Computed values

When the reaction OH* + MeOH → OMe* + H2O (surface group's replacement) on hydroxylated anatase-phase TiO2 (001), terminal OH site density 4.7 per nm² (A = 1.28 nm² per surface cell) is calculated with r2SCAN+rVV10 (remark: not checked against measurements), the adsorption energy before reaction (negative if bound) is -0.82 eV, the reaction energy (from the separated reactants to the separated products) is -0.21 eV, the reaction energy (from the separated reactants to the adsorbed products, before desorption) is -0.62 eV and the desorption energy of the gaseous product is 0.41 eV.
We ran RPBE//r2SCAN+rVV10 on the reaction O-Zr(C5H5)(NMe2)2* + H2 → O-ZrH(C5H5)(NMe2)* + HNMe2 (co-reactant's ligand exchange; following O-H* + ZrCp(NMe2)3 → O-Zr(C5H5)(NMe2)2* + HNMe2; the grafted Zr is bonded to one O of the surface) on α-cristobalite SiO2(101) with a single-silanol density of 4.9 nm⁻² (in-plane supercell area of 1.63 nm²) (remark: not checked against measurements) and found that its adsorption energy before reaction (negative if bound) is 0.10 eV and its reaction energy (from the separated reactants to the separated products, at the best site found) is 0.35 eV.
When the reaction GaEt3 → GaEt2* + Et* (dissociative adsorption) on monoclinic-phase HfO2(-111) with no adsorbates (A = 1.31 nm² per surface cell) is calculated with HSE06-D3(BJ)//r2SCAN+rVV10 (remark: not checked against measurements), the adsorption energy before reaction (negative if bound) is -2.02 eV, the reaction energy (from the separated reactants to the product) is -1.55 eV and the reaction energy (from the separated reactants to the product, at the best site found) is -1.82 eV.
When the etch step *AsH + HCl(g) → Cl (on 1 In) + *AsH-H (HCl splitting its H-Cl bond; once the site has reacted with 1 HCl) on In0.5Ga0.5As(110) (clean surface) (simulation cell of 1.46 nm²) is calculated with rev-vdW-DF2//r2SCAN+rVV10 (remark: not checked against measurements; the alloy is an ordered stand-in), the adsorption energy before reaction (negative if bound) is -0.70 eV and the reaction energy (from the separated reactants to the product) is -0.39 eV.
When the ligand transfer F* + Al(CH3)3 → CH3* + AlF(CH3)2, which hands CH3 to a top Al atom (originally bonded to 3 O and 3 F; already with 1 CH3 in place of as many F) on F-terminated α-Al2O3(0001) (15.3 F/nm²) (surface area of 1.37 nm² per cell) is calculated with RPBE//r2SCAN+rVV10 (remark: not checked against measurements), the adsorption energy before reaction (negative if bound) is 0.26 eV and the reaction energy (from the separated reactants to the separated products, in the surface's lowest form found) is 1.29 eV.
When the etch step SF6(g) → 2 F (each on 2 Ni) + SF4 (on 2 Ni), where the SF4 is held only through its F, with no bond from its S to the surface (SF6 breaking its S-F bond) on pristine Ni(100) surface (surface area of 0.96 nm² per cell) is calculated with r2SCAN+rVV10 (remark: not checked against measurements), the adsorption energy before reaction (negative if bound) is -0.27 eV and the reaction energy (from the separated reactants to the product) is -3.36 eV.
When the reaction N2H4(g) + CH3* → N2H3* + CH4(g) (exchange with a surface group; the molecule's H atom bonds to the surface group's C atom, and the rest of the molecule stays on the surface) at a surface Ga atom on otherwise H-covered GaN(0001) (H on three top atoms in four, a neighbouring Ga bears H, 1.05 nm² cell) is calculated with HSE06-D3(BJ)//r2SCAN+rVV10 (remark: not checked against measurements), the adsorption energy before reaction (negative if bound) is -2.28 eV, the reaction energy (from the separated reactants to the separated products) is -1.43 eV, the reaction energy (from the separated reactants to the adsorbed products, before desorption) is -1.80 eV and the desorption energy of the gaseous product is 0.37 eV.
We ran rev-vdW-DF2//r2SCAN+rVV10 on the reaction CCTBA → CO* + C11H10Co2O5* (dissociative adsorption) on pristine Mo(110) surface (A = 1.12 nm² per surface cell) (remark: not checked against measurements) and found that its adsorption energy before reaction (negative if bound) is -5.41 eV, its reaction energy (from the separated reactants to the product) is -5.10 eV and its reaction energy (from the separated reactants to the product, at the best site found) is -7.22 eV.
We ran rev-vdW-DF2//r2SCAN+rVV10 on the etch step (*Ge)GeI3 + I(g) → *Ge• + GeI4(g) (I• breaking the last Ge-Ge back bond) on Ge(111), with one H on each top Ge atom (1.25 nm² cell) (remark: not checked against measurements; without the halogen atom's spin-orbit coupling) and found that its adsorption energy before reaction (negative if bound) is -0.64 eV and its reaction energy (from the separated reactants to the separated products, at the best site found) is -0.10 eV.
We ran r2SCAN+rVV10 on the ligand transfer F* + In(CH3)3 → CH3* + InF(CH3)2, which hands CH3 to a top Zr atom (originally bonded to 5 F and 3 O) on fluorinated m-ZrO2(-111) with 18.0 F/nm² (surface area of 1.33 nm² per cell) (remark: not checked against measurements; the starting site has a lower form; the surface is metastable, as it has a lower form) and found that its adsorption energy before reaction (negative if bound) is -0.63 eV, its reaction energy (from the separated reactants to the separated products) is 0.99 eV, its reaction energy (from the separated reactants to the adsorbed products, before desorption) is -0.36 eV and its desorption energy of the gaseous product is 1.35 eV.
When the reaction Zn(C2H5)2(g) → ZnC2H5* + C2H5* (dissociative adsorption; ZnC2H5 goes to the Sb atom and C2H5 to the In atom) at two bonded surface atoms (bare In and bare Sb) on adsorbate-free InSb(110) (A = 1.80 nm² per surface cell) is calculated with HSE06-D3(BJ)//r2SCAN+rVV10 (remark: not checked against measurements), the adsorption energy before reaction (negative if bound) is -1.08 eV and the reaction energy (from the separated reactants to the product) is -1.29 eV.
When the reaction Si2H6(g) → SiH3* + SiH3* (dissociative adsorption; SiH3 goes to the Ga atom and SiH3 to the As atom) at a threefold atom at the trench's edge and the dimer atom that it bears (bare Ga and bare As) on clean β2(2×4)-reconstructed GaAs(001) (A = 2.55 nm² per surface cell) is calculated with HSE06-D3(BJ)//r2SCAN+rVV10 (remark: not checked against measurements), the adsorption energy before reaction (negative if bound) is -0.82 eV and the reaction energy (from the separated reactants to the product) is -1.40 eV.
When the reaction NH3 → NH2* + H* (dissociative adsorption) on bare InAs film surface, (110) orientation (A = 1.57 nm² per surface cell) is calculated with RPBE//r2SCAN+rVV10 (remark: not checked against measurements), the adsorption energy before reaction (negative if bound) is -0.61 eV, the reaction energy (from the separated reactants to the product) is 1.02 eV and the reaction energy (from the separated reactants to the product, at the best site found) is 0.63 eV.
When the etch step (*Ge)2(*SiH)Ge• + CH3Cl(g) → (*Ge)2(*SiH)GeCl + CH3(g) (the dangling bond taking Cl from CH3Cl) on H-covered Si0.5Ge0.5(100) surface (2×1, 1 H on each dimer atom) (simulation cell of 1.22 nm²) is calculated with RPBE//r2SCAN+rVV10 (remark: not checked against measurements; one random arrangement of the alloy), the adsorption energy before reaction (negative if bound) is 0.19 eV, the reaction energy (from the separated reactants to the separated products) is 0.18 eV, the reaction energy (from the separated reactants to the adsorbed products, before desorption) is 0.23 eV and the desorption energy of the gaseous product is -0.04 eV.
When the reaction Al-N-H* + TaCl5 → Al-N-TaCl4* + HCl (next cycle's ligand exchange; following N-H* + AlMe3 → N-AlMe2* + CH4 and then N-AlMe2* + NH3 → N-AlMe(NH2)* + CH4 and then N-AlMe(NH2)* + NH3 → N-Al(NH2)2* + CH4; the grafted Al is bonded to one N and two NH2 of the surface) on β-Si3N4(0001) surface with 6.0 NH2/nm² and 6.0 NH/nm² (in-plane supercell area of 1.50 nm²) is calculated with r2SCAN+rVV10 (remark: not checked against measurements; includes a rearrangement of the surface; other bonds change too), the adsorption energy before reaction (negative if bound) is -2.55 eV.
We ran ωB97M-V//r2SCAN+rVV10 on the reaction SiCl2(g) + CH3* → CH2(SiHCl2)* (insertion in a surface bond) at a surface Si atom on otherwise H-covered 3C-SiC(001)-2×1 (H* on an Si next to the site, 1.52 nm² cell) (remark: not checked against measurements) and found that its adsorption energy before reaction (negative if bound) is -0.43 eV and its reaction energy (from the separated reactants to the product) is -1.79 eV.